First-principles data

1. (101)-oriented alpha-cristobalite SiO2 with 4.9 Q3 Si-OH surface sites per nm², band of the O-H stretch of weakly hydrogen-bonded OH bonded to Hf and Si (one mode per cell) at the reacting site after the step Hf-O-H* + HfCl4 → Hf-O-HfCl3* + HCl (earlier: HfCl4 binds at O-H and loses Cl as HCl, then H2O replaces the grafted group's Cl with OH, releasing HCl (three times)), cell covering 1.6 square nanometres: rev-vdW-DF2 (remark: not checked against measurements; the product may have lower forms) IR band intensity per simulation cell (electric field along the surface normal) 0.2 km/mol
2. Cl-covered Si(001)-2×1, band of the Ge-Cl stretch of Cl bonded to Ge (one mode per cell) at the reacting site before the step GeH4(g) + Cl* → GeH3* + HCl(g) (at a surface Ge atom next to Si), 2.4 nm² cell: rev-vdW-DF2 (remark: not checked against measurements) IR band intensity per simulation cell (electric field along the surface normal) 7.6 km/mol